InAg2Ba2 (C2/m) / r²SCAN / states at the Fermi level per eV per atom of its element (Ba 5d): 0.64 / states at the Fermi level per eV per atom of its element (Ag 4d): 0.034 / states at the Fermi level per eV per atom of its element (In 5s): 0.040 / states at the Fermi level per eV per atom of its element (In 5p): 0.62
Cr3MnCu2O8 (R-3m) / r2SCAN+U / states at the Fermi level per eV per atom of its element (Cu 3d): 0.62 / states at the Fermi level per eV per atom of its element (Mn 3d): 0.077 / states at the Fermi level per eV per atom of its element (Cr 3d): 0.11 / states at the Fermi level per eV per atom of its element (O 2p): 0.075
Zn2Ag9Sr (I41/amd) / r²SCAN / states at the Fermi level per eV per atom of its element (Sr 4d): 0.51 / states at the Fermi level per eV per atom of its element (Ag 4d): 0.035 / states at the Fermi level per eV per atom of its element (Zn 3d): 0.004
Zn2PdLaSi (Imm2) / r²SCAN / states at the Fermi level per eV per atom of its element (La 5d): 0.97 / states at the Fermi level per eV per atom of its element (La 4f): 0.077 / states at the Fermi level per eV per atom of its element (Pd 4d): 0.17 / states at the Fermi level per eV per atom of its element (Zn 3d): 0.012 / states at the Fermi level per eV per atom of its element (Si 3p): 0.29
Zn5AuPt4 (P4/mmm) / r²SCAN / states at the Fermi level per eV per atom of its element (Pt 5d): 0.17 / states at the Fermi level per eV per atom of its element (Au 5d): 0.086 / states at the Fermi level per eV per atom of its element (Zn 3d): 0.008
Ni2Pt8Cu (C2/m) / r²SCAN / states at the Fermi level per eV per atom of its element (Ni 3d): 0.87 / states at the Fermi level per eV per atom of its element (Pt 5d): 0.83 / states at the Fermi level per eV per atom of its element (Cu 3d): 0.26
Ba6SeS3Br2 (C2/m) / r2SCAN+rVV10 / states at the Fermi level per eV per atom of its element (Ba 5d): 0.62 / states at the Fermi level per eV per atom of its element (Se 4p): 0.041 / states at the Fermi level per eV per atom of its element (S 3p): 0.028 / states at the Fermi level per eV per atom of its element (Br 4p): 0.027
NiCoSe4 (P21/c) / r²SCAN / states at the Fermi level per eV per atom of its element (Ni 3d): 0.13 / states at the Fermi level per eV per atom of its element (Co 3d): 0.50 / states at the Fermi level per eV per atom of its element (Se 4p): 0.17
InNbRu2 (Fm-3m) / r²SCAN / states at the Fermi level per eV per atom of its element (Ru 4d): 0.030 / states at the Fermi level per eV per atom of its element (Nb 4d): 0.10 / states at the Fermi level per eV per atom of its element (In 5s): 0.00 / states at the Fermi level per eV per atom of its element (In 5p): 0.004
RhMn2Te6 (P-31m) / r2SCAN+rVV10 / states at the Fermi level per eV per atom of its element (Mn 3d): 0.099 / states at the Fermi level per eV per atom of its element (Rh 4d): 0.13 / states at the Fermi level per eV per atom of its element (Te 5s): 0.005 / states at the Fermi level per eV per atom of its element (Te 5p): 0.30
AlGa2 (Cmmm) / r²SCAN / states at the Fermi level per eV per atom of its element (Ga 4s): 0.12 / states at the Fermi level per eV per atom of its element (Ga 4p): 0.23 / states at the Fermi level per eV per atom of its element (Al 3p): 0.21
V5Mo (P-3m1) / r²SCAN / states at the Fermi level per eV per atom of its element (V 3d): 1.09 / states at the Fermi level per eV per atom of its element (Mo 4d): 0.42
Ca2AuZn7 (P-4m2) / r²SCAN / states at the Fermi level per eV per atom of its element (Ca 3d): 0.67 / states at the Fermi level per eV per atom of its element (Au 5d): 0.068 / states at the Fermi level per eV per atom of its element (Zn 3d): 0.007
CaRhGe2 (Cmcm) / r²SCAN / states at the Fermi level per eV per atom of its element (Ca 3d): 0.30 / states at the Fermi level per eV per atom of its element (Rh 4d): 0.46 / states at the Fermi level per eV per atom of its element (Ge 4s): 0.048 / states at the Fermi level per eV per atom of its element (Ge 4p): 0.36
Al2Cu (I41/amd) / r²SCAN / states at the Fermi level per eV per atom of its element (Cu 3d): 0.084 / states at the Fermi level per eV per atom of its element (Al 3p): 0.26
Ga6PdY2 (Fm-3m) / r²SCAN / states at the Fermi level per eV per atom of its element (Y 4d): 0.39 / states at the Fermi level per eV per atom of its element (Pd 4d): 0.14 / states at the Fermi level per eV per atom of its element (Ga 4s): 0.046 / states at the Fermi level per eV per atom of its element (Ga 4p): 0.14
V6O11F (C2) / r2SCAN+U / states at the Fermi level per eV per atom of its element (V 3d): 0.55 / states at the Fermi level per eV per atom of its element (O 2p): 0.036 / states at the Fermi level per eV per atom of its element (F 2p): 0.009
Fe19GaN5 (P4/m) / r²SCAN / states at the Fermi level per eV per atom of its element (Fe 3d): 0.61 / states at the Fermi level per eV per atom of its element (Ga 4s): 0.14 / states at the Fermi level per eV per atom of its element (Ga 4p): 0.11 / states at the Fermi level per eV per atom of its element (N 2p): 0.084
GaIrRhMn (F-43m) / r²SCAN / states at the Fermi level per eV per atom of its element (Mn 3d): 0.33 / states at the Fermi level per eV per atom of its element (Rh 4d): 0.63 / states at the Fermi level per eV per atom of its element (Ir 5d): 0.63 / states at the Fermi level per eV per atom of its element (Ga 4s): 0.022 / states at the Fermi level per eV per atom of its element (Ga 4p): 0.11
ordered Sr0.5Ca0.5Si (Amm2) / r²SCAN / states at the Fermi level per eV per atom of its element (Sr 4d): 0.45 / states at the Fermi level per eV per atom of its element (Ca 3d): 0.30 / states at the Fermi level per eV per atom of its element (Si 3p): 0.16
SrSbAs (P21/m) / r2SCAN+rVV10 / states at the Fermi level per eV per atom of its element (Sr 4d): 0.16 / states at the Fermi level per eV per atom of its element (Sb 5s): 0.027 / states at the Fermi level per eV per atom of its element (Sb 5p): 0.28 / states at the Fermi level per eV per atom of its element (As 4s): 0.025 / states at the Fermi level per eV per atom of its element (As 4p): 0.28
Bi2In5Mg12 (C2/m) / r²SCAN / states at the Fermi level per eV per atom of its element (In 5s): 0.088 / states at the Fermi level per eV per atom of its element (In 5p): 0.62 / states at the Fermi level per eV per atom of its element (Bi 6s): 0.015 / states at the Fermi level per eV per atom of its element (Bi 6p): 0.58
Co2AsTe (P-6m2) / r²SCAN / states at the Fermi level per eV per atom of its element (Co 3d): 0.69 / states at the Fermi level per eV per atom of its element (As 4s): 0.023 / states at the Fermi level per eV per atom of its element (As 4p): 0.34 / states at the Fermi level per eV per atom of its element (Te 5s): 0.015 / states at the Fermi level per eV per atom of its element (Te 5p): 0.26
NbLaAsO (P4/nmm) / r²SCAN / states at the Fermi level per eV per atom of its element (La 5d): 0.063 / states at the Fermi level per eV per atom of its element (La 4f): 0.024 / states at the Fermi level per eV per atom of its element (Nb 4d): 0.88 / states at the Fermi level per eV per atom of its element (As 4s): 0.014 / states at the Fermi level per eV per atom of its element (As 4p): 0.22 / states at the Fermi level per eV per atom of its element (O 2p): 0.027